First-principles data

[r2SCAN] cubic C (space group Fd-3m, no. 227), in shear on (111) along [11-2], other stresses relaxed: shortest C-C distance (among the unstrained crystal's neighbours, at the highest stress) = 1.49 Å, longest C-C distance (among the unstrained crystal's neighbours, at the highest stress) = 1.69 Å
[r2SCAN] Σ3 (111)[1-10] symmetric tilt grain boundary in rock-salt TaC: shortest C-C distance = 2.68 Å, shortest C-Ta distance = 2.21 Å, shortest Ta-Ta distance = 3.12 Å